We ran HSE06 on an Au-for-Zr substitution in zirconia (Pca21, orthorhombic) and found that its zero-phonon energy for hole capture at a centre of charge -2 is 2.93 eV, its relaxation energy for hole capture in charge state -2 is 1.24 eV, its mean phonon energy of the q → q + 1 hole-capture transition with q = -2 is 62 meV, its lower bound on the electron–phonon coupling strength (Huang–Rhys S) for hole capture at defect charge -2 is 20.2, its classical barrier for nonradiative hole capture in charge state -2 is 0.57 eV and its vertical emission energy for radiative hole capture by the -2 state is 1.68 eV.

When the reaction SiCl* + H* → HCl* + Si* on Rh(211) is calculated with RPBE//rev-vdW-DF2 (remark: the path may rise further; only an estimate, as no saddle converged; a reactant or product has no intact minimum), the activation energy E_a (reference: reactants adsorbed separately) is 3.07 eV.

When the Si adatom on Hf/Si-terminated CuAl2-type Hf2Si(101) (ideal cut, lowest-energy termination) is calculated with r2SCAN (remark: this method missed its lab check on pure metals' adatoms; may include the magnetism of the slab's underside; this ideal face wouldn't be stable in equilibrium), the migration barrier parallel to [-1-11] is 2.62 eV and the migration energy E_m for motion across [-1-11] is 2.84 eV.

When the transition state of the gas-phase reaction MoH2Cp2 + cyclo[OSiH2OSiH2OSiH2OSiH2] → MoH(OSiH2OSiH2OSiH2OSiH3)Cp2 (singlet path; second reactant: a molecular model of a siloxane ring of four Si; surface modeled: silica) is calculated with ωB97X-D3(BJ), the absolute frequency of the imaginary mode is 434 1/cm, the additional inter-reactant Mo–Si bond distance is 3.38 Å, the Mo-Si Mayer bond order (extra bond between the reactants) is 0.12 and the Hirshfeld charge of the first reactant fragment is 0.51 e.

When Si(nPr)Cl3 adsorbed on Si(100)-(2×1), with one H on each dimer atom (coverage 0.85 per nm², intact) is calculated with r²SCAN+rVV10, the Q_Bader(adsorbate), net is -0.01 e and the VL shift upon adsorption is 0.17 eV.

When a free-standing (010) film of 6 cation layers cut from antipolar orthorhombic (Pbca) Hf0.5Zr0.5O2 (indexed on a 10.0 × 5.2 × 5.1 Å cell, Hf and Zr in alternate planes, at -1.5% biaxial strain, bare) is calculated with r²SCAN+rVV10 (remark: not checked against measurements), the cation sublattice layer spacing L1–L2 (L1 at the face with the higher vacuum level E_vac) is 2.606 Å, the cation sublattice layer spacing L2–L3 (L1 at the face with the higher vacuum level E_vac) is 2.665 Å, the cation sublattice layer spacing L3–L4 (L1 at the face with the higher vacuum level E_vac) is 2.643 Å, the cation sublattice layer spacing L4–L5 (L1 at the face with the higher vacuum level E_vac) is 2.665 Å and the cation sublattice layer spacing L5–L6 (L1 at the face with the higher vacuum level E_vac) is 2.598 Å.

We ran B3LYP-D4/C-PCM on HF-mediated Si–N bond breaking with H3O⁺ participation in the Si(NH2)2(OH)-N(SiH3)2 cluster model of SiN_x in aqueous media (3 further explicit waters, etchant at 1 mol/L, its parts already together, associative path) (remark: this method missed its lab check; probably overstates the barrier, as another protonated group would leave first; ωB97M-V's Si-N barriers are far below those from measured etch rates) and found that its free-energy increase ΔG at 25 °C between the two states identified by ωB97M-V as setting the barrier is 42.9 kJ/mol.

When Ru/Co(0001) (single Ru adatom, 0.25 ML O) is calculated with RPBE (remark: functionals disagree on its spin; the added element's arrangement is assumed), the adatom–O bond length (shortest) at the most stable site is 1.98 Å, the height above the topmost atom of the clean surface at the most stable adsorption site is 0.60 Å, the Bader charge at the most stable site is 0.51 e and the abs(μ_spin) on the adatom (Hirshfeld, lowest site) is 1.50 μB.